{"compound": "ZrBa2Li2Se5", "space_group": "C2/m", "method": "DFT-PBEsol", "ΔHf [eV per atom]": -1.6}
{"compound": "Ni3Cd2Si", "space_group": "R-3m", "method": "DFT (r2SCAN)", "ΔHf [eV per atom]": -0.2}
{"compound": "Hf2Sb", "space_group": "I4/mmm", "method": "DFT-PBEsol", "ΔHf [eV per atom]": -0.4}
{"compound": "Pb2HfOS3", "space_group": "Immm", "method": "MACE-MPA-0 (machine-learned potential)", "ΔHf [eV per atom]": -1.3}
{"compound": "Ni2As", "space_group": "Immm", "method": "hybrid DFT (HSE06)", "remark": "doubtful: it includes the strain energy of another functional's geometry", "ΔHf [eV per atom]": -0.2}
{"compound": "In4Pt7Pd", "space_group": "P-1", "method": "vdW-DF-cx", "remark": "doubtful: it includes the strain energy of another functional's geometry", "ΔHf [eV per atom]": -0.4}
{"compound": "InAlPAs", "space_group": "R3m", "method": "MS-PBEl", "ΔHf [eV per atom]": -0.4}
{"compound": "ordered PtSe0.25S0.75", "space_group": "I-42m", "method": "optB88-vdW", "ΔHf [eV per atom]": -0.4}
{"compound": "layered hexagonal MoMgN2", "method": "WC", "remark": "doubtful: it includes the strain energy of another functional's geometry", "ΔHf [eV per atom]": -1.0}
{"compound": "Rh3NbGe2", "space_group": "P4/mmm", "method": "DFT (LDA)", "remark": "doubtful: it includes the strain energy of another functional's geometry", "ΔHf [eV per atom]": -0.4}
{"compound": "MgRuCuSn", "space_group": "F-43m", "method": "rev-vdW-DF2", "ΔHf [eV per atom]": -0.1}
{"compound": "Rb2MgCdAs2", "space_group": "P-4m2", "method": "DFT (r2SCAN)", "ΔHf [eV per atom]": -0.7}
{"compound": "CdInYLa", "space_group": "F-43m", "method": "DFT (LDA)", "ΔHf [eV per atom]": -0.5}
{"compound": "Al3NiPtPdZr3", "space_group": "P-6", "method": "SCAN+rVV10", "remark": "doubtful: it includes the strain energy of another functional's geometry", "ΔHf [eV per atom]": -1.0}
{"compound": "Pd6ZrSc", "space_group": "P4/mmm", "method": "DFT (r2SCAN)", "ΔHf [eV per atom]": -0.9}
{"compound": "Al2Ru4TaTi", "space_group": "P4/mmm", "method": "GAM", "ΔHf [eV per atom]": -0.7}